{"compound": "Sr2Cu2ZnO2Se2", "space_group": "I4/mmm", "system": "(100)-oriented surface, slab thickness = 8.1 Å", "method": "r2SCAN", "electron affinity [eV]": 3.19}
{"compound": "Ca2MgAsSb", "space_group": "Cmc21", "system": "(100) surface, 8.8 Å film", "method": "PBEsol", "electron affinity [eV]": 3.11}
{"compound": "GaAl2PSb2", "space_group": "Cm", "system": "(010)-oriented surface, slab thickness = 10.5 Å", "method": "r2SCAN+D3(BJ)-ATM", "electron affinity [eV]": 4.25}
{"compound": "Hg2ZnTe3", "space_group": "I-4m2", "system": "(100)-oriented surface, slab thickness = 4.5 Å", "method": "HSE06", "electron affinity [eV]": 3.38}
{"compound": "AgSnCl3", "space_group": "R-3", "system": "(0001)-oriented surface, slab thickness = 12.0 Å", "method": "MGGAC", "electron affinity [eV]": 3.46}
{"compound": "Ga6Te5Se", "space_group": "Cm", "system": "atomically thin sheet, 2L", "method": "LDA", "remark": "doubtful", "electron affinity [eV]": 4.01}
{"compound": "cadmium(II) fluoride", "space_group": "P4_2/mnm", "system": "(110)-oriented surface, slab thickness = 7.2 Å", "experiment": "CdF2 (fluorite, Fm-3m): electron affinity = 4 eV (single crystal, photoemission yield)", "method": "HSE06", "electron affinity [eV]": 4.85}
{"compound": "gallium tantalate", "space_group": "Pbcn", "system": "(010)-oriented surface, slab thickness = 17.4 Å", "method": "HSE06", "electron affinity [eV]": 3.38}
{"compound": "AlGeO3", "space_group": "P-31m", "system": "(11-20)-oriented surface, slab thickness = 7.3 Å", "method": "r2SCAN", "electron affinity [eV]": 4.60}
{"compound": "B3N2P", "space_group": "I-4m2", "system": "(100)-oriented surface, slab thickness = 6.9 Å", "method": "HISS", "electron affinity [eV]": 4.02}
{"compound": "ZrSn2S6", "space_group": "P-31m", "system": "sheet, 1 layer", "method": "r2SCAN+D3(BJ)", "electron affinity [eV]": 5.88}
{"compound": "TlSe-type In0.5Ga0.5Te", "system": "(100)-oriented surface, slab thickness = 12.4 Å", "method": "PBEsol", "electron affinity [eV]": 4.72}
{"compound": "Cs2GeSeTe", "space_group": "P2_1/m", "system": "(010)-oriented surface, slab thickness = 6.6 Å", "method": "PBEsol", "electron affinity [eV]": 2.01}
{"compound": "HfTiS4", "space_group": "P21", "system": "(100) surface, 11.6 Å film", "method": "r2SCAN", "electron affinity [eV]": 5.56}
{"compound": "In4AlP2Sb3", "space_group": "Cm", "system": "(010)-oriented surface, slab thickness = 6.5 Å", "method": "PBEsol", "electron affinity [eV]": 4.63}
{"compound": "Al2BP3", "system": "(100)-oriented film, approximately 7 Å thick, indexed in the ordered unit cell, with N on the outermost P sites", "method": "HSE06", "electron affinity [eV]": 3.81}
{"compound": "Tl2HgBr4", "space_group": "C2/m", "system": "(001)-oriented surface, slab thickness = 14.8 Å", "method": "LDA", "electron affinity [eV]": 3.81}
{"compound": "K3BP2", "space_group": "C2/c", "system": "(110)-oriented surface, slab thickness = 18.5 Å", "method": "PBEsol", "electron affinity [eV]": 1.39}
{"compound": "CdZn2O3", "space_group": "I-4m2", "system": "(100)-oriented surface, slab thickness = 6.6 Å", "method": "r2SCAN+D4", "electron affinity [eV]": 4.71}
{"compound": "Hf3TiS3Se5", "space_group": "Pm", "system": "atomically thin sheet, 2L", "method": "HSE06+D3(BJ)", "electron affinity [eV]": 5.16}
{"compound": "PdSeO3", "space_group": "C2/m", "system": "sheet, 2 layers", "method": "optB88-vdW", "electron affinity [eV]": 4.67}
{"compound": "Bi2Te2Se", "space_group": "P2_1/m", "system": "(010)-oriented surface, slab thickness = 8.7 Å", "method": "PBEsol", "remark": "doubtful: the cells may differ in a second way, such as a distortion that only some of them made, so their differences needn't come from the stated change", "electron affinity [eV]": 4.73}
{"compound": "PbCd3S4", "space_group": "Cm", "system": "(010)-oriented surface, slab thickness = 10.5 Å", "method": "HSE06", "electron affinity [eV]": 3.41}
{"compound": "InGa3AlP5", "space_group": "Imm2", "system": "(100) surface, 7.8 Å film", "method": "PBEsol", "electron affinity [eV]": 4.26}
{"compound": "ordered InAs0.5Sb0.5", "space_group": "Pmc2_1", "system": "(110)-oriented surface, slab thickness = 7.7 Å", "method": "PBEsol", "electron affinity [eV]": 3.96}
{"compound": "nickel dioxide", "space_group": "R-3m", "system": "atomically thin sheet, 1 ML", "method": "rVV10", "electron affinity [eV]": 7.03}
{"compound": "HgHI", "space_group": "P1", "system": "atomically thin sheet, 2L", "method": "PBEsol+D3(BJ)", "electron affinity [eV]": 4.24}
{"compound": "LaSbP2", "space_group": "Cm", "system": "(010) surface, 7.9 Å film", "method": "PBEsol", "electron affinity [eV]": 4.34}
{"compound": "CsNaMgO2", "space_group": "C2/c", "system": "(001) surface, 9.7 Å film", "method": "HSE06", "electron affinity [eV]": 1.19}
{"compound": "KNa2Sb", "system": "(110) film, about 8 Å thick, with Li for the outermost Na", "method": "PBEsol", "electron affinity [eV]": 3.06}
{"compound": "RbSr2BiO5", "space_group": "Immm", "system": "(100)-oriented surface, slab thickness = 6.3 Å", "method": "r2SCAN+D3(BJ)", "electron affinity [eV]": 2.93}
{"compound": "YAlSi", "space_group": "I41md", "system": "(110) surface, 4.3 Å film", "method": "PBEsol", "electron affinity [eV]": 3.84}